Computed values

Within PBE+D2, MgSnO2 [#99] (remark: doubtful: it includes the strain energy of another functional's geometry) is found to have an E_form of -1.79 eV atom⁻¹.

MnFeGe4 [I422] was studied in MACE-MPA-0 (machine-learned potential), where its E_form equals -0.04 eV atom⁻¹.